Si-terminated CoSi2(111) with one Co atom 3.8 Å below the surface replaced by Al was studied in RPBE on rescaled rev-vdW-DF2 geometries (remark: the same calculation in rev-vdW-DF2 missed its lab check on pure metals; the thin clean slab is slightly more stable with its upper planes slid), where its reaction energy for substituting Al for Co, consuming solid Al and forming ferromagnetic solid Co equals 2.32 eV. Within a collision-limit estimate on PBE0-D3(BJ), the gas-phase reaction SrH2 → SrH + H (remark: not checked against measurements) is found to have a log10 of an upper bound on the high-pressure rate constant in s⁻¹ at 200 °C of -9.2, a log10 of an upper bound on the high-pressure rate constant in s⁻¹ at 300 °C of -4.9 and a log10 of an upper bound on the high-pressure rate constant in s⁻¹ at 400 °C of -1.9. Within r2SCAN meta-GGA, an O atom (bonded to 1 Ga and 2 Zn; 3.90 Å from the defect) at an O vacancy holding one H (charge -1; as H on metal; the missing O was bonded to 3 In and 1 Zn; nearest metals Zn at 1.6 Å, In at 1.9 Å, In at 2.4 Å, In at 2.4 Å and Ga at 3.5 Å) in amorphous InGaZnO4 (remark: not checked against measurements; a learned potential made the glass; metals trap two of the electrons, and in HSE06 such forms are almost never as stable as charge +1; without the cell's charged background, about 0.2 eV higher per unit of positive charge; with the core hole its sign may differ) is found to have an initial-state O 1s binding energy relative to the average for oxygen in the defect-free film of -0.41 eV and a ΔE_B(O 1s, initial state) with respect to the same site in the defect-free cell of -0.13 eV. Within PBE0-D3(BJ)//ωB97X-D3(BJ), Hf(NH2)2⁻ formation through loss of neutral NH2 in DEA to gaseous Hf(NH2)3 (remark: not checked against measurements) is found to have an E_th (thermochemical, 0 K) of 4.18 eV. Within DD-PBE0 on HSE06 geometries, interstitial Al in 2H-aluminum nitride (charge 0, spin 1/2, about Cs symmetry, nucleus: Al with 4 N at 1.89 to 2.12 Å and 1 Al at 2.48 Å, 3.0 Å from the atom with the most spin, mean of 2 alike) (remark: the isotropic part lacks core polarization) is found to have an a_iso(²⁷Al) of 33.6 MHz and an axial part b of the aluminum-27 hyperfine interaction (A∥ = A_iso + 2b) of 8.57 MHz. Within optB88-vdW//rev-vdW-DF2, cyclo[CH2CH2CH2CH2CH2]_ads → cyclo[CH2CH2CH2CH2CH]_ads + H_ads at the tungsten (110) surface (remark: the same calculation in rev-vdW-DF2 missed its lab check) is found to have an activation barrier relative to the adsorbed reactant of 0.67 eV and an apparent activation energy relative to the gas-phase reactant of 0.04 eV. Within HSE06 hybrid DFT, the polar Pca2₁ phase of HfO2 with 3.12 cat.% Ba and 6.25 cat.% Nb (fully relaxed, single Hf29Nb2BaO64 SQS) is found to have a direction-averaged clamped-strain static permittivity of 23.4, a κ along the long axis a (static, fixed strain) of 20.4, a clamped static relative permittivity along b of 26.1 and a static relative permittivity ε_r along the polar c-axis at constant strain of 23.8. A surface Si atom (bonded to 3 Si, and to C of the adsorbate; 0.4 Å below the adsorbate-free surface's top heavy atom; one of 2 alike) beside intact adsorbed CH2 on p(2×2) asymmetric-dimer reconstruction of clean Si(100) (coverage = 0.85/nm2) was studied in r2SCAN ΔSCF on r2SCAN+rVV10 geometries, where its Si 2p3/2 core-level binding energy (CLBE, from the surface's pre-adsorption vacuum level, aligned to one measured peak) equals 104.08 eV, its Si 2p3/2 core-level shift with respect to the substrate line equals -0.17 eV, its initial-state component of the Si 2p3/2 binding energy shift with respect to the substrate line equals -0.19 eV and its core-hole screening contribution to the Si 2p3/2 BE shift relative to the substrate signal equals 0.02 eV. Within r2SCAN ΔSCF, an O atom (neighbours In at 2.04 Å (which has 5 O), In at 2.12 Å (6 O), In at 2.13 Å (5 O); 2.6 Å from the defect) at an O vacancy (charge +2; the missing O was bonded to 4 In; nearest metals In at 2.3 Å, In at 2.5 Å, In at 2.5 Å, In at 2.6 Å and In at 3.1 Å) in amorphous In2O3 (remark: not checked against measurements; a learned potential made the glass; without the cell's charged background, about 0.2 eV higher per unit of positive charge) is found to have an O 1s XPS binding energy shift vs. the mean over O atoms in the defect-free film of 0.00 eV. Within GGA-PBEsol, an anatase cell of 16 TiO2 units with lanthanum replacing 1 of the titanium atoms and 1 H in the interstices (most stable configuration found, fully relaxed, Pm symmetry, ideal anatase axes, a ≤ b) (remark: not checked against measurements) is found to have a lattice parameter along the a axis of 3.772 Å, a b lattice parameter of 3.783 Å, a cell length c of 10.018 Å, a volume per f.u. of 35.74 Å3 and a largest departure of a unit-cell angle from 90° of 0.5 °. Within HSE06 hybrid DFT, Sn substituting for Ga, with H added, near the a-SiO2/a-InGaZnO4 interface (6.3 Å from interface 1 on the amorphous InGaZnO4 side) (remark: one site in one model) is found to have a total spin moment in charge state +2 of 0.00 Bohr magnetons. Within optB88-vdW//rev-vdW-DF2, the reaction OSiO* → SiO* + O* on Ru/Si-terminated CsCl-type RuSi(110) (remark: the same calculation in rev-vdW-DF2 missed its lab check; the surface itself rearranges; a pose that displaces a surface atom is lower) is found to have an activation barrier relative to the adsorbed reactant of 1.24 eV. Within r2SCAN+rVV10, polar orthorhombic (Pca21) Hf0.5Zr0.5O2 with Sc on 12.5% of the cation sites and compensating vacancies on 3.12% of the O sites (fully relaxed, single Hf14Zr14Sc4O62 SQS) is found to have a density (ρ) of 7.680 g/cm3 and an effective polar phonon wavenumber of 264 1/cm. an isolated pair of neutral Ba and Os atoms (lowest electronic state found, relative to the separate atoms) was studied in scalar-relativistic ωB97M-V (remark: not checked against measurements), where its interatomic potential energy U(r) at r = 0.9 Å equals 521.4 eV, its interatomic potential energy U(r) at r = 1 Å equals 326.4 eV and its interatomic potential energy U(r) at r = 1.1 Å equals 204.5 eV. Zn on Ga's site at the Ga core of the 90° Shockley partial in GaP (F-43m) (Burgers vector 1/6⟨112⟩, line along ⟨110⟩, glide plane (111), core structure: glide set, with the double-period reconstruction, one defect per 15.4 Å of line) was studied in r2SCAN meta-GGA, where its nearest-neighbour distance of Zn in the bulk, charge state -1 equals 2.35 Å and its Löwdin charge of Zn in the bulk, charge state -1 equals 1.29 e. Within ωB97M-V//ωB97X-D3(BJ), the gas-phase dissociative electron attachment e⁻ + ZnCl2(NMe3) → ZnCl(NMe3)⁻ (as loosely held pieces) + Cl (remark: not checked against measurements) is found to have an E_th (thermochemical, 0 K) of 3.10 eV. Within rev-vdW-DF2, cyclo[C(CH2)CHCHCHCH] adsorbed on Ir(211) is found to have a nearest surface Ir distance from adsorbate C of 2.12 Å and a max. C-C bond length (adsorbate) of 1.48 Å. Within GGA-PBEsol, a single Ag adatom on Pt(111) (remark: the same calculation in r2SCAN+rVV10 missed its lab check on metal adatoms) is found to have an adsorption energy relative to the free atom (negative = bound) of -2.894 eV. CCHCCHCHCHCO(a) → CHCHCHCCHC(a) + CO(a) on the rhodium (111) surface was studied in harmonic transition-state theory on r2SCAN+rVV10//rev-vdW-DF2 (remark: the same calculation in rev-vdW-DF2 missed its lab check on barriers; the slab's lower magnetic state isn't used), where its base-10 logarithm of the forward reaction rate constant in s⁻¹ at 200 °C equals 5.6, its base-10 logarithm of the forward reaction rate constant in s⁻¹ at 300 °C equals 7.0, its base-10 logarithm of the forward reaction rate constant in s⁻¹ at 400 °C equals 8.1 and its log10 k_b (s⁻¹ per site, unit coverages) at 300 °C equals 1.1. the second transition state in the aqueous cleavage of the Si-Si bond of Si(OSiH3)2(SiH3)-SiH3 (a cluster model of silicon under its native oxide) by OH⁻ (3 further explicit waters, etchant at 1 mol/L, associative path; at this point: Si-Si breaks) was studied in ωB97M-V/SMD//B3LYP-D4, where its Wiberg bond order (WBO) of the silicon–silicon bond to the leaving group equals 0.35, its IAO partial charge of the central Si equals 1.38 e and its charge of the departing Si atom in the intrinsic atomic orbital basis equals -0.16 e. One H2 molecule in borophosphosilicate glass (Si28B6P4O75, B:P:Si = 3:2:14) (at the limiting constriction of one cell, ringed by 5 Si, 1 B, 1 P and 7 O atoms, centre 2.27 Å from the nearest atom of the unperturbed matrix, nearest contact H–O at 2.39 Å) was studied in transition-state theory on r2SCAN+rVV10 (remark: not checked against measurements; the glass is a bond-switching model; one of the path's saddles is unconfirmed, so the barrier may be too low; uncertain by an order of magnitude or more; a real film may be far more permeable), where its log_10 of the 25 °C dilute-gas permeability through that cell, expressed in mol s⁻¹ m⁻¹ Pa⁻¹ equals -17.3, its log_10 of the 200 °C dilute-gas permeability through that cell, expressed in mol s⁻¹ m⁻¹ Pa⁻¹ equals -15.7, its log_10 of the 400 °C dilute-gas permeability through that cell, expressed in mol s⁻¹ m⁻¹ Pa⁻¹ equals -14.9 and its log_10 of the 900 °C dilute-gas permeability through that cell, expressed in mol s⁻¹ m⁻¹ Pa⁻¹ equals -13.9. Within harmonic transition-state theory on RPBE//rev-vdW-DF2, the reaction Ru(chd)(CO)3* → Ru(cyclo[CH2CHCHCHCHCH])(CO)3* + H* on Ru(0001) (chd: 1,3-cyclohexadiene) is found to have a base-10 logarithm of the forward reaction rate constant in s⁻¹ at 200 °C of 6.2, a base-10 logarithm of the forward reaction rate constant in s⁻¹ at 300 °C of 7.6, a base-10 logarithm of the forward reaction rate constant in s⁻¹ at 400 °C of 8.6, a log10 k_b (s⁻¹ per site, unit coverages) at 300 °C of 5.4 and a log10 of the reactive sticking probability at 300 °C of -2.6. the bimolecular gas-phase addition step BH3 + MoOCl3 → MoH(BH2O)Cl3 was studied in transition-state theory with Eckart tunneling on ωB97M-V//ωB97X-D3(BJ) (remark: not checked against measurements; part of the path wasn't followed, so the barrier may be higher; overstated, as the saddle lies below the reactants; may be far slower at low pressure), where its log10 of the per-collision reaction probability at 100 °C in the high-pressure limit equals -2.4, its log10 of the per-collision reaction probability at 200 °C in the high-pressure limit equals -2.9, its log10 of the per-collision reaction probability at 300 °C in the high-pressure limit equals -3.2 and its log10 of the per-collision reaction probability at 400 °C in the high-pressure limit equals -3.4. a free-standing Hf0.5Zr0.5O2 slab (parent phase: polar orthorhombic Pca21, orientation: (001), cation layers: 6) (polarization along the c axis, alternating Hf/Zr layers, per 26 Å² surface cell: 1 adsorbed H2O per side, 1 H⁺ moved from the positive to the negative side) was studied in HSE06 on r2SCAN+rVV10 geometries (remark: not checked against measurements), where its γ_surf (mean of both faces, relative to the crystal and free H2O at 0 K) equals 0.69 J m-2, its energy above the monoclinic bulk (space group P21/c), with H2O referenced to the free molecule at 0 K equals 258.5 meV per cation and its E_rel of the parent crystal (reference: bulk monoclinic P21/c) equals 67.1 meV per cation.